Compound & Symmetry & System & Theory & Strain normal to the (0001) plane [%] \\
\hline
trigonal PdNi$_3$Au$_3$In$_3$ & P3m1, No. 156 & -0.8% equibiaxial strain in (0001) & r²SCAN & 0.639 \\
trigonal CaSn$_2$Te$_3$ & P$\bar{3}$m1, No. 164 & -1% equibiaxial strain in (0001) & HSE & 0.953 \\
h-BN & P63/mmc & -4.5% biaxial strain in the (0001) plane & r²SCAN+rVV10 & -1.058 \\
trigonal Ni$_2$CoCuIn$_2$ & P3m1, No. 156 & -1.5% equibiaxial strain in (0001) & GGA-PBEsol & 1.082 \\
trigonal TiVSn$_2$S$_8$ & P$\bar{3}$m1, No. 164 & -3.6% equibiaxial strain in (0001) & rVV10 & 2.804 \\
rhombohedral Cd$_7$STe$_6$ & R3m, No. 160 & +1% equibiaxial strain in (0001) & HSE & -0.779 \\
trigonal In$_3$NP$_2$ & P3m1, No. 156 & +0.8% equibiaxial strain in (0001) & r²SCAN & -0.460 \\
Ti3MoN4 & R-3m & +1% biaxial strain in the (0001) plane & r²SCAN & -0.907 \\
hexagonal Li$_3$N & P6/mmm, No. 191 & +1.2% equibiaxial strain in (0001) & GGA-PBEsol & -0.113 \\
trigonal GeSi$_2$ & P$\bar{3}$m1, No. 164 & +2.4% equibiaxial strain in (0001) & HSE & -0.649 \\
rhombohedral Rh$_3$Pb$_2$S$_2$ & R$\bar{3}$m, No. 166 & +1.6% equibiaxial strain in (0001) & r²SCAN & -1.388 \\
rhombohedral BaGe$_7$P$_{12}$ & R$\bar{3}$, No. 148 & -2% equibiaxial strain in (0001) & r²SCAN & 0.954 \\
rhombohedral YIn$_5$AlN$_7$ & R3m, No. 160 & +2% equibiaxial strain in (0001) & r²SCAN & -0.993 \\
21H-SiC & P3m1, No. 156 & -1% equibiaxial strain in (0001) & HSE & 0.207 \\
rhombohedral BaNiF$_6$ & R$\bar{3}$m, No. 166 & +1.5% equibiaxial strain in (0001) & HSE & -0.777 \\
rhombohedral ScZnGaO$_4$ & R3m, No. 160 & +2.4% equibiaxial strain in (0001) & r²SCAN & -2.243 \\
hexagonal WMo$_2$Se$_6$ & P$\bar{6}$m2, No. 187 & -1.5% equibiaxial strain in (0001) & HSE06+D3 & 0.525 \\
CdZnS2 & P3m1 & -1% biaxial strain in the (0001) plane & GGA-PBEsol & 0.737 \\
UCoGa & P-62m & +1.6% biaxial strain in the (0001) plane & GGA-PBEsol & -1.518 \\
rhombohedral HfTa$_2$VC$_3$ & R3m, No. 160 & -1% equibiaxial strain in (0001) & r²SCAN & 0.723 \\
trigonal TiSn$_3$SSe$_7$ & P3m1, No. 156 & -1.5% equibiaxial strain in (0001) & HSE06+D3 & 1.007 \\
trigonal Hf$_3$SSe$_2$Te$_3$ & P3m1, No. 156 & -1.6% equibiaxial strain in (0001) & r²SCAN+rVV10 & 0.935 \\
Ir3CuAl6 & P3m1 & -2% biaxial strain in the (0001) plane & r²SCAN & 1.438 \\
trigonal LaAgSeSO$_8$ & P3m1, No. 156 & -2.4% equibiaxial strain in (0001) & HSE & 2.357 \\
hexagonal LiS & P6$_3$/mmc, No. 194 & +3% equibiaxial strain in (0001) & HSE & -0.291 \\
AuAgCl6 & P312 & +2.25% biaxial strain in the (0001) plane & HSE & -1.514 \\
trigonal SnZnSSe & P3m1, No. 156 & +3% equibiaxial strain in (0001) & r²SCAN+rVV10 & -2.401 \\
trigonal Pd$_2$In$_3$ & P$\bar{3}$m1, No. 164 & -1.2% equibiaxial strain in (0001) & r²SCAN & 0.818 \\
hexagonal close-packed Ru & - & -1.6% equibiaxial strain in (0001) & r²SCAN & 0.928 \\
trigonal Gd$_2$CN$_2$O$_2$ & P$\bar{3}$m1, No. 164 & +1.5% equibiaxial strain in (0001) & GGA-PBEsol & -1.154 \\
SiGe3 & P3m1 & -1.5% biaxial strain in the (0001) plane & r²SCAN & 0.473 \\
hexagonal AuCuFe$_2$O$_4$ & P$\bar{6}$m2, No. 187 & +2.4% equibiaxial strain in (0001) & r²SCAN & -1.275 \\